First-principles data

[DFT (LDA)] RbNiInCl6 [P312] (remark: doubtful: it includes the strain energy of another functional's geometry): formation energy per atom = -1.32 eV per atom